Relaxed structures from a DFT study of N on Si's site at the Si core of the basal 90° Shockley partial in SiC (P63mc)

They can include metastable forms and reference structures, such as a clean host or a free molecule. Learned potentials proposed many of the starting structures, and made any amorphous part.

The defect in the dipole's cell (C448NSi447, charge +1), relaxed in r2SCAN:
896
Lattice="19.5527 -20.1928 -1.5565 17.7566 20.1928 1.5522 0 0 12.3107" pbc="T T T"
Si 8.975 -2.386 -0.186
C 8.89 -5.504 -0.063
C 17.578 -17.963 -0.014
Si 19.368 -17.339 -0.007
C 19.449 -15.439 -0.007
Si 15.939 -14.803 -0.011
Si 21.239 -14.82 -0.01
C 15.971 -12.909 -0.013
C 21.269 -12.915 -0.01
Si 14.23 -12.265 0.028
Si 19.498 -12.283 -0.011
Si 24.848 -12.308 -0.019
C 19.474 -10.392 0.007
C 24.857 -10.397 -0.013
Si 12.447 -9.773 0.032
Si 23.076 -9.754 -0.01
Si 28.43 -9.76 -0.016
Si 17.692 -9.747 -0.02
C 12.406 -7.916 -0.015
C 17.719 -7.872 -0.019
C 23.071 -7.844 -0.009
C 28.44 -7.83 -0.009
Si 8.881 -7.351 -0.036
Si 14.169 -7.336 -0.019
Si 19.493 -7.24 -0.012
Si 24.856 -7.197 -0.008
Si 30.234 -7.205 -0.017
C 14.141 -5.45 0.008
C 19.432 -5.355 -0.008
C 24.827 -5.285 -0.003
C 30.26 -5.287 -0.021
Si 10.642 -4.886 -0.02
Si 5.409 -4.812 -0.022
Si 15.874 -4.764 -0.006
Si 21.2 -4.706 -0.008
Si 32.081 -4.688 -0.012
Si 26.618 -4.617 0.031
C 10.654 -3.058 -0.009
C 5.492 -2.926 -0.019
C 15.773 -2.874 0.002
C 21.083 -2.813 -0.01
C 32.163 -2.781 -0.017
Si 13.99 -2.262 0.005
Si 3.791 -2.237 0.01
Si 19.263 -2.204 -0.004
Si 24.641 -2.115 0.012
Si 30.375 -2.106 -0.029
C 13.785 -0.375 0.028
C 19.054 -0.319 -0.001
C 36.012 -0.302 -0.006
C 26.562 -2.682 0.091
C 4.056 -0.344 0.071
Si 5.933 0.244 0.122
Si 11.992 0.226 0.071
C 14.3 -10.341 0.154
Si 27.171 0.541 0.37
Si 9.407 0.203 1.201
C 8.073 -3.028 1.362
Si 25.079 0.536 1.404
C 8.967 2.094 1.412
C 20.23 -17.976 1.533
Si 22.039 -17.36 1.536
C 22.116 -15.462 1.529
C 16.802 -15.431 1.527
Si 18.572 -14.797 1.527
Si 23.917 -14.849 1.521
C 13.325 -12.886 1.528
C 18.591 -12.878 1.527
C 23.945 -12.936 1.521
Si 16.809 -12.273 1.526
Si 22.171 -12.292 1.525
C 11.545 -10.414 1.526
C 22.174 -10.391 1.527
C 27.535 -10.408 1.522
C 16.663 -10.335 1.526
Si 9.767 -9.805 1.524
N 15.084 -9.788 1.526
Si 20.392 -9.757 1.528
Si 25.756 -9.753 1.525
C 15.067 -8.094 1.526
C 9.766 -7.943 1.511
C 20.385 -7.861 1.529
C 25.759 -7.831 1.529
Si 11.521 -7.315 1.526
Si 16.831 -7.312 1.529
Si 22.166 -7.224 1.529
Si 27.548 -7.187 1.534
C 6.258 -5.456 1.516
C 11.508 -5.464 1.529
C 16.752 -5.418 1.531
C 22.115 -5.331 1.531
C 27.555 -5.266 1.547
Si 8.028 -4.876 1.457
Si 13.243 -4.803 1.529
Si 18.519 -4.746 1.532
Si 23.891 -4.675 1.533
Si 29.384 -4.655 1.533
C 2.89 -2.87 1.541
C 13.171 -2.912 1.541
C 18.403 -2.851 1.534
C 23.773 -2.781 1.536
C 29.454 -2.757 1.533
Si 6.373 -2.357 1.526
Si 11.398 -2.315 1.526
Si 16.607 -2.225 1.541
Si 21.937 -2.175 1.533
Si 33.117 -2.173 1.527
C 21.692 -0.294 1.53
C 33.36 -0.278 1.5
Si 19.893 0.326 1.54
Si 35.162 0.336 1.524
Si 29.926 0.395 1.524
C 14.382 2.172 1.55
C 19.725 2.218 1.542
Si 5.181 2.798 1.544
Si 10.752 2.756 1.515
Si 16.153 2.819 1.545
Si 21.469 2.864 1.54
Si 31.857 2.892 1.544
C 5.246 4.699 1.536
C 10.687 4.659 1.53
C 16.068 4.709 1.542
C 21.397 4.749 1.545
C 31.923 4.782 1.545
Si 7.055 5.309 1.508
Si 12.469 5.315 1.539
Si 17.838 5.354 1.542
Si 28.426 5.459 1.548
C 7.072 7.231 1.527
C 12.442 7.226 1.54
C 17.799 7.249 1.543
C 23.121 7.283 1.547
C 28.429 7.325 1.544
Si 10.653 7.854 1.538
Si 16.013 7.869 1.543
Si 21.342 7.887 1.544
Si 26.651 7.915 1.548
C 10.655 9.773 1.541
C 16.007 9.764 1.544
C 21.332 9.765 1.542
C 26.65 9.777 1.539
Si 14.229 10.402 1.543
Si 19.559 10.396 1.543
Si 24.869 10.384 1.539
C 14.252 12.309 1.546
C 19.574 12.287 1.544
C 24.868 12.25 1.535
Si 16.041 12.929 1.546
Si 21.348 12.899 1.542
C 16.096 14.825 1.549
C 21.391 14.781 1.543
Si 17.893 15.45 1.549
Si 27.66 -2.091 1.607
C 11.158 -0.426 1.592
C 1.345 -0.315 1.551
C 16.39 -0.34 1.558
Si 3.153 0.303 1.568
Si 14.57 0.28 1.583
C 3.352 2.196 1.551
C 30.083 2.292 1.558
C 24.912 2.388 1.552
Si 26.663 2.993 1.602
C 26.667 4.849 1.574
Si 23.147 5.404 1.551
C 18.006 17.347 1.555
Si 16.257 17.995 1.552
C 28.155 -0.237 1.737
C 6.747 -0.522 1.758
C 8.279 -0.527 2.471
C 14.301 -10.343 2.9
Si 8.809 -2.357 2.905
Si 14.232 -12.267 3.029
C 19.474 -10.392 3.048
Si 12.449 -9.778 3.019
Si 8.881 -7.338 3.046
C 8.879 -5.48 3.02
C 14.144 -5.451 3.047
Si 10.616 -4.83 3.05
Si 24.682 -2.119 3.044
C 24.41 -0.236 3.001
C 30.819 -0.246 3.015
Si 22.554 0.36 3.049
Si 7.941 2.719 2.971
C 7.953 4.642 3.026
C 17.574 -17.962 3.066
Si 19.365 -17.338 3.067
C 19.446 -15.438 3.063
Si 15.95 -14.79 3.067
Si 21.237 -14.819 3.065
C 15.978 -12.901 3.069
C 21.268 -12.914 3.062
Si 19.497 -12.283 3.065
Si 24.85 -12.31 3.057
C 24.858 -10.398 3.063
Si 23.076 -9.754 3.064
Si 28.43 -9.759 3.064
Si 17.691 -9.749 3.076
C 12.412 -7.926 3.055
C 17.718 -7.874 3.076
C 23.072 -7.844 3.067
C 28.44 -7.83 3.074
Si 14.171 -7.337 3.069
Si 19.492 -7.241 3.071
Si 24.857 -7.198 3.068
Si 30.234 -7.205 3.075
C 19.43 -5.357 3.071
C 24.829 -5.288 3.069
C 30.262 -5.287 3.084
Si 5.409 -4.817 3.065
Si 15.874 -4.763 3.07
Si 21.198 -4.708 3.069
Si 32.088 -4.696 3.074
Si 26.621 -4.619 3.076
C 5.498 -2.94 3.073
C 10.576 -2.939 3.056
C 15.769 -2.87 3.076
C 21.076 -2.818 3.07
C 32.182 -2.8 3.079
C 26.57 -2.686 3.079
Si 13.981 -2.256 3.083
Si 3.786 -2.247 3.08
Si 19.26 -2.205 3.073
Si 30.412 -2.111 3.07
C 13.7 -0.375 3.139
C 3.974 -0.349 3.11
C 19.045 -0.321 3.071
C 36.001 -0.3 3.075
Si 5.767 0.241 3.146
Si 0.504 0.322 3.093
Si 17.246 0.307 3.085
Si 32.563 0.36 3.052
C 6.068 2.132 3.067
C 11.662 2.116 3.086
C 17.07 2.2 3.081
C 22.355 2.246 3.081
C 32.71 2.257 3.077
C 27.527 2.38 3.148
Si 13.453 2.78 3.089
Si 18.825 2.841 3.078
Si 24.071 2.93 3.101
Si 34.485 2.868 3.077
Si 29.276 2.999 3.093
C 13.377 4.679 3.08
C 18.741 4.728 3.081
C 24.032 4.802 3.101
C 29.301 4.854 3.083
Si 9.758 5.279 3.064
Si 15.157 5.334 3.082
Si 20.5 5.373 3.082
Si 25.782 5.445 3.107
Si 31.07 5.429 3.082
C 9.755 7.208 3.075
C 15.122 7.237 3.082
C 20.465 7.262 3.083
C 25.772 7.312 3.091
Si 7.975 7.864 3.069
Si 13.332 7.86 3.081
Si 18.683 7.877 3.082
Si 23.994 7.904 3.086
Si 29.306 7.914 3.082
C 13.331 9.767 3.083
C 18.674 9.765 3.082
C 23.988 9.77 3.08
Si 11.552 10.419 3.081
Si 16.899 10.399 3.082
Si 22.213 10.39 3.081
C 11.568 12.344 3.085
C 16.92 12.297 3.084
C 22.219 12.27 3.08
Si 18.701 12.918 3.084
Si 23.99 12.869 3.074
Si 13.366 12.951 3.084
C 18.755 14.808 3.087
C 13.412 14.853 3.085
Si 20.54 15.428 3.085
Si 15.222 15.467 3.087
C 15.329 17.367 3.089
Si 18.912 17.98 3.095
Si 11.821 0.217 3.186
Si 27.876 0.566 3.443
Si 8.341 0.214 4.293
C 8.059 -3.007 4.495
Si 29.969 0.542 4.473
C 8.795 2.081 4.502
C 20.229 -17.974 4.605
Si 22.036 -17.358 4.609
C 22.115 -15.461 4.602
C 16.804 -15.432 4.607
Si 18.583 -14.81 4.608
Si 23.917 -14.848 4.596
C 13.341 -12.854 4.584
C 18.619 -12.911 4.606
C 23.946 -12.936 4.595
Si 16.859 -12.286 4.611
Si 22.171 -12.294 4.6
C 11.592 -10.405 4.579
C 16.861 -10.401 4.613
C 22.172 -10.393 4.597
C 27.534 -10.409 4.599
Si 9.789 -9.805 4.588
Si 15.116 -9.757 4.573
Si 20.39 -9.758 4.6
Si 25.756 -9.753 4.602
C 9.77 -7.945 4.582
C 15.069 -7.891 4.609
C 20.388 -7.86 4.607
C 25.757 -7.829 4.607
Si 11.525 -7.322 4.591
Si 16.827 -7.246 4.613
Si 22.169 -7.222 4.607
Si 27.543 -7.178 4.613
C 6.259 -5.462 4.597
C 11.51 -5.463 4.579
C 16.772 -5.371 4.611
C 22.122 -5.325 4.608
C 27.533 -5.242 4.625
Si 8.021 -4.867 4.556
Si 13.252 -4.816 4.598
Si 18.527 -4.725 4.611
Si 23.902 -4.668 4.606
Si 29.338 -4.604 4.609
C 2.892 -2.865 4.621
C 13.187 -2.935 4.608
C 18.41 -2.837 4.613
C 23.807 -2.766 4.599
C 29.336 -2.628 4.605
Si 11.418 -2.369 4.624
Si 6.378 -2.298 4.609
Si 16.611 -2.222 4.616
Si 21.949 -2.173 4.602
Si 33.128 -2.174 4.609
C 1.36 -0.315 4.641
C 16.404 -0.338 4.622
C 21.693 -0.294 4.579
C 33.361 -0.28 4.607
Si 14.595 0.282 4.639
Si 19.891 0.325 4.6
Si 35.16 0.337 4.617
Si 25.119 0.388 4.6
C 3.367 2.191 4.634
C 14.397 2.175 4.622
C 19.72 2.217 4.616
C 24.959 2.286 4.633
C 30.141 2.394 4.622
Si 10.683 2.684 4.598
Si 5.201 2.783 4.627
Si 16.161 2.822 4.62
Si 21.462 2.864 4.617
Si 31.891 2.935 4.618
C 10.654 4.618 4.61
C 5.253 4.689 4.615
C 16.072 4.711 4.619
C 21.394 4.75 4.621
C 26.665 4.836 4.649
C 31.942 4.811 4.617
Si 7.062 5.295 4.587
Si 12.452 5.295 4.616
Si 17.84 5.355 4.62
Si 23.141 5.416 4.628
Si 28.426 5.448 4.631
C 7.075 7.223 4.604
C 12.434 7.215 4.618
C 17.8 7.25 4.621
C 23.117 7.291 4.625
C 28.429 7.318 4.623
Si 10.651 7.855 4.614
Si 16.014 7.869 4.62
Si 21.34 7.89 4.622
Si 26.651 7.914 4.626
C 10.655 9.773 4.618
C 16.008 9.765 4.621
C 21.331 9.767 4.621
C 26.649 9.775 4.616
Si 14.229 10.404 4.621
Si 19.558 10.396 4.621
Si 24.87 10.385 4.618
C 14.251 12.312 4.623
C 19.573 12.286 4.622
C 24.87 12.255 4.612
Si 16.041 12.93 4.623
Si 21.347 12.898 4.62
C 16.096 14.826 4.625
C 21.39 14.779 4.622
Si 17.892 15.451 4.626
C 18.005 17.35 4.632
Si 16.254 17.995 4.63
Si 27.38 -2.063 4.674
C 6.596 -0.402 4.688
Si 3.18 0.299 4.667
Si 26.669 2.974 4.676
C 11.028 -0.539 4.835
C 26.894 -0.23 4.799
C 9.486 -0.557 5.511
Si 8.976 -2.387 5.969
C 17.579 -17.963 6.142
Si 19.37 -17.342 6.146
C 19.453 -15.447 6.145
Si 15.941 -14.794 6.145
Si 21.243 -14.823 6.144
C 15.973 -12.902 6.144
C 21.28 -12.92 6.142
Si 14.214 -12.269 6.138
Si 19.512 -12.288 6.144
Si 24.848 -12.309 6.134
C 14.213 -10.397 6.113
C 19.515 -10.395 6.144
C 24.856 -10.397 6.139
Si 12.439 -9.785 6.135
Si 17.745 -9.762 6.15
Si 23.075 -9.754 6.14
Si 28.429 -9.76 6.139
C 12.415 -7.916 6.135
C 17.72 -7.872 6.146
C 23.071 -7.844 6.145
C 28.44 -7.83 6.147
Si 8.884 -7.353 6.12
Si 14.171 -7.282 6.147
Si 19.491 -7.238 6.147
Si 24.856 -7.197 6.147
Si 30.234 -7.205 6.139
C 8.893 -5.505 6.091
C 14.133 -5.411 6.146
C 19.436 -5.351 6.148
C 30.259 -5.287 6.135
Si 10.646 -4.887 6.136
Si 5.41 -4.812 6.134
Si 21.202 -4.705 6.147
Si 32.081 -4.689 6.144
C 10.656 -3.059 6.145
C 5.492 -2.926 6.137
C 21.085 -2.811 6.144
C 32.163 -2.781 6.139
Si 19.266 -2.197 6.15
Si 30.375 -2.106 6.127
C 24.234 -0.26 6.104
C 36.012 -0.302 6.15
C 30.642 -0.213 6.08
Si 22.489 0.351 6.129
Si 32.496 0.372 6.125
C 11.688 2.118 6.141
Si 7.952 2.723 6.09
C 7.956 4.646 6.125
Si 9.758 5.283 6.144
Si 7.975 7.864 6.146
C 24.827 -5.285 6.152
Si 15.875 -4.747 6.15
Si 26.618 -4.617 6.186
C 15.774 -2.861 6.156
C 26.562 -2.682 6.247
Si 13.989 -2.26 6.156
Si 3.791 -2.238 6.166
Si 24.641 -2.115 6.167
C 13.784 -0.373 6.181
C 4.056 -0.344 6.226
C 19.055 -0.314 6.152
Si 11.991 0.227 6.225
Si 0.5 0.324 6.167
Si 17.241 0.308 6.165
C 6.098 2.141 6.183
C 17.067 2.2 6.162
C 22.346 2.246 6.152
C 32.698 2.26 6.156
C 27.517 2.36 6.227
Si 13.465 2.792 6.153
Si 18.825 2.839 6.158
Si 24.066 2.934 6.155
Si 34.481 2.866 6.159
Si 29.271 2.952 6.176
C 13.382 4.685 6.155
C 18.741 4.727 6.159
C 24.03 4.804 6.159
C 29.301 4.832 6.167
Si 15.16 5.337 6.157
Si 20.501 5.372 6.161
Si 25.783 5.444 6.181
Si 31.07 5.438 6.15
C 9.756 7.211 6.152
C 15.123 7.238 6.158
C 20.465 7.261 6.161
C 25.774 7.311 6.168
Si 13.333 7.859 6.156
Si 18.684 7.877 6.16
Si 23.996 7.903 6.164
Si 29.319 7.926 6.151
C 13.333 9.765 6.158
C 18.674 9.764 6.161
C 23.99 9.77 6.158
Si 11.554 10.414 6.159
Si 16.899 10.399 6.161
Si 22.214 10.39 6.159
C 11.573 12.333 6.163
C 16.919 12.298 6.162
C 22.22 12.269 6.158
Si 13.369 12.949 6.164
Si 18.701 12.918 6.162
Si 23.992 12.866 6.153
C 13.417 14.849 6.167
C 18.755 14.809 6.164
Si 20.54 15.43 6.163
Si 15.225 15.466 6.166
C 15.335 17.366 6.169
Si 18.914 17.98 6.175
Si 5.933 0.244 6.277
Si 27.171 0.541 6.526
Si 9.406 0.204 7.356
C 8.075 -3.028 7.517
Si 8.031 -4.877 7.612
Si 25.079 0.536 7.559
C 8.967 2.095 7.567
C 20.231 -17.978 7.688
C 22.117 -15.464 7.684
C 16.806 -15.429 7.682
Si 23.919 -14.85 7.677
Si 18.585 -14.809 7.682
C 13.335 -12.87 7.683
C 18.622 -12.911 7.682
C 23.949 -12.938 7.676
Si 16.86 -12.282 7.682
Si 22.176 -12.295 7.681
C 11.565 -10.405 7.682
C 16.86 -10.398 7.682
C 22.185 -10.394 7.682
C 27.533 -10.408 7.678
Si 9.784 -9.805 7.679
Si 15.093 -9.771 7.682
Si 20.408 -9.76 7.683
Si 25.753 -9.754 7.68
C 9.769 -7.942 7.666
C 15.065 -7.894 7.681
C 20.389 -7.862 7.685
C 25.758 -7.831 7.685
Si 11.53 -7.324 7.681
Si 16.826 -7.252 7.684
Si 22.167 -7.224 7.685
Si 27.547 -7.187 7.69
C 6.26 -5.457 7.671
C 11.512 -5.466 7.684
C 16.773 -5.372 7.687
C 22.117 -5.33 7.687
C 27.555 -5.267 7.702
Si 13.242 -4.788 7.684
Si 18.528 -4.724 7.687
Si 23.892 -4.674 7.689
Si 29.384 -4.654 7.688
C 2.89 -2.87 7.697
C 13.169 -2.901 7.697
C 18.412 -2.834 7.689
C 23.774 -2.78 7.691
C 29.454 -2.756 7.689
Si 6.374 -2.358 7.681
Si 11.398 -2.312 7.681
Si 16.611 -2.217 7.697
Si 21.938 -2.174 7.688
Si 33.117 -2.172 7.683
C 11.156 -0.424 7.747
C 1.345 -0.315 7.706
C 16.391 -0.334 7.713
C 21.692 -0.293 7.686
C 33.36 -0.277 7.657
Si 3.153 0.303 7.723
Si 14.569 0.28 7.738
Si 19.893 0.328 7.695
Si 35.162 0.336 7.68
Si 29.926 0.398 7.68
C 3.352 2.196 7.705
C 14.381 2.172 7.705
C 19.725 2.219 7.697
C 30.084 2.295 7.714
C 24.913 2.389 7.707
Si 5.181 2.797 7.699
Si 10.752 2.756 7.67
Si 16.153 2.818 7.701
Si 21.469 2.865 7.695
Si 31.857 2.9 7.698
C 5.246 4.699 7.69
C 10.687 4.659 7.686
C 16.067 4.709 7.698
C 21.398 4.749 7.701
C 31.921 4.793 7.695
C 26.67 4.852 7.728
Si 7.055 5.309 7.663
Si 12.469 5.315 7.694
Si 17.838 5.353 7.698
Si 23.148 5.404 7.707
Si 28.43 5.464 7.702
C 7.073 7.231 7.681
C 12.442 7.226 7.696
C 17.799 7.249 7.698
C 23.123 7.283 7.703
C 28.44 7.331 7.694
Si 10.652 7.854 7.693
Si 16.013 7.869 7.698
Si 21.344 7.887 7.7
Si 26.659 7.917 7.701
C 10.655 9.773 7.697
C 16.007 9.764 7.699
C 21.334 9.765 7.699
C 26.665 9.778 7.688
Si 14.229 10.402 7.699
Si 19.56 10.396 7.699
Si 24.878 10.384 7.693
C 14.251 12.309 7.702
C 19.574 12.287 7.7
C 24.871 12.25 7.69
Si 16.041 12.929 7.702
Si 21.349 12.899 7.698
C 16.096 14.825 7.704
C 21.391 14.781 7.698
Si 17.892 15.45 7.705
C 18.006 17.347 7.711
Si 16.257 17.995 7.707
Si 27.66 -2.091 7.763
Si 26.664 2.994 7.757
C 6.747 -0.522 7.914
C 28.156 -0.235 7.893
C 8.279 -0.527 8.627
Si 8.81 -2.357 9.061
Si 7.941 2.719 9.127
C 17.574 -17.962 9.221
Si 19.366 -17.341 9.225
C 19.451 -15.446 9.223
Si 15.951 -14.781 9.222
Si 21.24 -14.822 9.221
C 15.98 -12.895 9.223
C 21.278 -12.919 9.22
Si 14.217 -12.271 9.229
Si 19.511 -12.288 9.22
Si 24.85 -12.311 9.214
C 19.515 -10.396 9.222
C 24.858 -10.398 9.221
Si 12.442 -9.79 9.227
Si 17.744 -9.764 9.217
Si 23.076 -9.755 9.224
Si 28.429 -9.759 9.22
C 12.422 -7.925 9.216
C 17.719 -7.874 9.222
C 23.072 -7.845 9.224
C 28.439 -7.83 9.229
Si 8.884 -7.34 9.2
Si 14.173 -7.283 9.214
Si 19.49 -7.239 9.223
Si 24.857 -7.198 9.224
Si 30.234 -7.205 9.231
C 8.882 -5.481 9.176
C 14.136 -5.412 9.22
C 19.434 -5.353 9.226
C 24.829 -5.288 9.225
C 30.261 -5.287 9.239
Si 5.41 -4.818 9.22
Si 10.62 -4.831 9.204
Si 15.875 -4.745 9.224
Si 21.2 -4.706 9.225
Si 32.088 -4.696 9.23
Si 26.621 -4.619 9.231
C 5.498 -2.94 9.228
C 10.578 -2.939 9.212
C 15.771 -2.857 9.233
C 21.079 -2.816 9.226
C 32.182 -2.8 9.234
C 26.57 -2.686 9.234
Si 13.98 -2.254 9.243
Si 3.786 -2.247 9.236
Si 19.263 -2.199 9.229
Si 24.682 -2.118 9.2
Si 30.412 -2.11 9.225
C 19.045 -0.317 9.228
C 36.001 -0.3 9.231
C 24.41 -0.235 9.156
C 30.82 -0.244 9.17
Si 0.504 0.321 9.249
Si 17.246 0.308 9.242
Si 22.554 0.36 9.205
Si 32.563 0.364 9.207
C 6.067 2.132 9.222
C 11.662 2.117 9.241
C 17.07 2.201 9.238
C 22.356 2.247 9.237
C 32.709 2.264 9.232
Si 2.487 2.831 9.248
Si 13.452 2.78 9.245
Si 18.825 2.842 9.235
Si 34.485 2.871 9.232
Si 29.278 3.004 9.248
C 7.952 4.642 9.181
C 13.377 4.678 9.236
C 18.741 4.728 9.236
C 29.304 4.86 9.238
Si 9.757 5.279 9.22
Si 15.157 5.333 9.237
Si 20.501 5.373 9.238
Si 31.072 5.444 9.237
C 9.755 7.208 9.23
C 15.121 7.237 9.237
C 20.465 7.262 9.238
C 25.78 7.315 9.246
Si 7.974 7.864 9.225
Si 13.332 7.86 9.237
Si 18.684 7.877 9.237
Si 24 7.904 9.241
Si 29.318 7.924 9.238
C 13.331 9.767 9.238
C 18.674 9.764 9.237
C 23.997 9.77 9.235
Si 11.551 10.419 9.236
Si 16.899 10.399 9.238
Si 22.218 10.39 9.236
C 11.567 12.344 9.24
C 16.92 12.297 9.24
C 22.221 12.27 9.235
Si 18.701 12.918 9.239
Si 23.993 12.868 9.229
Si 13.366 12.951 9.239
C 18.755 14.808 9.242
C 13.411 14.853 9.241
Si 20.54 15.428 9.24
Si 15.222 15.468 9.243
C 15.328 17.367 9.244
Si 18.912 17.98 9.25
C 14.215 -10.399 9.252
C 13.698 -0.374 9.297
C 3.974 -0.348 9.265
Si 5.767 0.241 9.301
Si 11.82 0.217 9.342
C 27.529 2.382 9.304
Si 24.072 2.931 9.257
C 24.035 4.803 9.256
Si 25.786 5.447 9.263
Si 27.876 0.568 9.599
Si 8.341 0.214 10.448
Si 29.97 0.544 10.628
C 9.77 -7.945 10.741
Si 11.525 -7.322 10.742
C 11.51 -5.463 10.74
Si 8.021 -4.867 10.71
C 8.059 -3.007 10.65
C 21.693 -0.294 10.736
C 8.795 2.081 10.658
Si 7.062 5.295 10.743
C 20.229 -17.974 10.764
Si 22.036 -17.358 10.767
C 22.115 -15.461 10.76
C 16.804 -15.432 10.761
Si 18.583 -14.81 10.761
Si 23.917 -14.848 10.753
C 13.341 -12.853 10.785
C 18.619 -12.911 10.76
C 23.946 -12.936 10.754
Si 16.859 -12.286 10.758
Si 22.171 -12.294 10.76
C 11.592 -10.405 10.783
C 16.861 -10.401 10.756
C 22.172 -10.393 10.767
C 27.534 -10.409 10.755
Si 9.789 -9.805 10.765
Si 15.116 -9.757 10.792
Si 20.39 -9.757 10.766
Si 25.756 -9.753 10.759
C 15.069 -7.891 10.754
C 20.388 -7.86 10.762
C 25.757 -7.829 10.763
Si 16.827 -7.245 10.755
Si 22.169 -7.222 10.762
Si 27.543 -7.178 10.768
C 6.259 -5.462 10.752
C 16.772 -5.371 10.762
C 22.122 -5.325 10.764
C 27.533 -5.242 10.781
Si 13.252 -4.816 10.764
Si 18.527 -4.725 10.764
Si 23.902 -4.668 10.762
Si 29.338 -4.604 10.765
C 2.892 -2.864 10.776
C 13.187 -2.935 10.774
C 18.41 -2.837 10.767
C 23.807 -2.765 10.754
C 29.336 -2.628 10.761
Si 11.418 -2.369 10.782
Si 6.377 -2.298 10.764
Si 16.611 -2.222 10.773
Si 21.949 -2.172 10.758
Si 33.128 -2.173 10.764
Si 27.38 -2.062 10.829
C 6.595 -0.402 10.843
C 1.36 -0.315 10.797
C 16.404 -0.338 10.78
C 33.361 -0.278 10.762
Si 3.18 0.299 10.822
Si 14.595 0.282 10.796
Si 19.891 0.325 10.758
Si 35.16 0.337 10.772
Si 25.119 0.389 10.755
C 3.366 2.191 10.79
C 14.397 2.175 10.779
C 19.72 2.217 10.773
C 24.96 2.288 10.788
C 30.142 2.397 10.777
Si 10.683 2.684 10.754
Si 5.201 2.783 10.783
Si 16.161 2.822 10.776
Si 21.462 2.864 10.773
Si 31.891 2.943 10.775
Si 26.67 2.976 10.831
C 10.654 4.618 10.765
C 5.253 4.689 10.771
C 16.072 4.711 10.775
C 21.395 4.75 10.776
C 26.668 4.838 10.805
C 31.94 4.822 10.778
Si 12.451 5.295 10.771
Si 17.84 5.355 10.775
Si 23.142 5.417 10.782
Si 28.43 5.453 10.788
C 7.075 7.223 10.76
C 12.434 7.215 10.773
C 17.8 7.25 10.776
C 23.119 7.291 10.779
C 28.44 7.324 10.783
Si 10.65 7.855 10.77
Si 16.014 7.869 10.775
Si 21.341 7.89 10.777
Si 26.659 7.916 10.784
C 10.654 9.773 10.774
C 16.007 9.765 10.776
C 21.332 9.767 10.774
C 26.664 9.776 10.777
Si 14.229 10.404 10.776
Si 19.559 10.396 10.776
Si 24.879 10.385 10.775
C 14.251 12.312 10.778
C 19.573 12.286 10.777
C 24.872 12.255 10.768
Si 16.041 12.931 10.778
Si 21.348 12.898 10.775
C 16.096 14.826 10.781
C 21.39 14.779 10.776
Si 17.892 15.451 10.782
C 18.005 17.351 10.788
Si 16.254 17.995 10.785
C 11.028 -0.539 10.991
C 26.895 -0.229 10.954
C 9.485 -0.556 11.667
C 30.642 -0.213 12.234
Si 7.952 2.723 12.246
C 24.234 -0.26 12.259
Si 0.5 0.324 12.323
Si 17.241 0.307 12.322
Si 22.49 0.351 12.285
Si 32.496 0.372 12.279
C 6.098 2.141 12.339
C 11.689 2.118 12.297
C 17.068 2.199 12.318
C 22.347 2.246 12.307
C 32.698 2.261 12.31
Si 13.465 2.792 12.308
Si 18.825 2.839 12.314
Si 24.066 2.935 12.31
Si 34.481 2.866 12.313
Si 29.271 2.953 12.331
C 7.956 4.645 12.281
C 13.381 4.685 12.311
C 18.741 4.727 12.315
C 24.03 4.804 12.314
C 29.301 4.832 12.326
Si 9.758 5.283 12.3
Si 15.16 5.337 12.312
Si 20.501 5.372 12.316
Si 25.783 5.444 12.336
Si 31.07 5.439 12.325
C 9.756 7.211 12.307
C 15.123 7.239 12.313
C 20.465 7.261 12.316
C 25.774 7.312 12.322
Si 7.975 7.864 12.302
Si 13.333 7.859 12.311
Si 18.684 7.877 12.315
Si 23.996 7.903 12.318
Si 29.319 7.926 12.324
C 13.333 9.765 12.313
C 18.674 9.764 12.315
C 23.99 9.77 12.312
Si 11.554 10.415 12.314
Si 16.899 10.399 12.315
Si 22.214 10.39 12.313
C 11.573 12.333 12.318
C 16.919 12.298 12.317
C 22.22 12.269 12.313
Si 13.369 12.949 12.319
Si 18.701 12.918 12.317
Si 23.992 12.866 12.308
C 13.417 14.849 12.323
C 18.755 14.809 12.319
Si 20.54 15.43 12.318
Si 15.225 15.466 12.321
C 15.335 17.366 12.325
Si 18.914 17.981 12.33
C 27.518 2.36 12.383
